Within sX-LDA, Ga2Al3AsSb4 in Cm is found to have a theoretical band gap of 0.80 eV.
Within DFT-r2SCAN, MgHg4S5 in P3m1, No. 156 (-1% uniaxial strain parallel to [1-100]) (remark: doubtful: the gap is so narrow that the bands may be crossed or inverted) is found to have a theoretical band gap of 0.12 eV.
Within DFT-r2SCAN, Ir2AgZn5 in I4/mmm, No. 139 (-1% uniaxial strain parallel to [100]) is found to have a theoretical band gap of 0.00 eV.
Within LAK, Pb2Zn2SeTe3 in P-4m2, No. 115 is found to have a theoretical band gap of 0.39 eV.
Mn4Pd8MgGaBi2 in C2/m, No. 12 was studied in HISS, where its theoretical band gap equals 0.00 eV.
Within OFR2, LaRu2FeO6 in R3, No. 146 ((0001) plane strained biaxially by +2.4%) is found to have a theoretical band gap of 0.00 eV.
Sc2OS2 in P4/nmm, No. 129 ((001) plane strained biaxially by +1.2%) was studied in HSEsol, where its theoretical band gap equals 0.57 eV.
Within DFT-HSE06, Cd3HgS3Te in P3m1, No. 156 (P = 4 GPa) is found to have a theoretical band gap of 0.29 eV.
CaAgAsS4 in C2, No. 5 was studied in DFT-HSE06 (remark: doubtful: the cells may differ in a second way, such as a distortion that only some of them made, so their differences needn't come from the stated change), where its theoretical band gap equals 2.04 eV.
C6H2Ga2Cl2O4 in P-1, No. 2 (+0.8% uniaxial strain parallel to [100]) was studied in HSE06+D3, where its theoretical band gap equals 2.29 eV.
Within HSE12, LiAgC2 in P-6m2, No. 187 is found to have a theoretical band gap of 2.75 eV.
CaIn2O4 in R-3m, No. 166 was studied in r2SCAN+rVV10, where its theoretical band gap equals 1.10 eV. Experiment gives CaIn2O4 (Pnma) a band gap of 3.2 eV (powder, approximate, RuO2-loaded photocatalyst).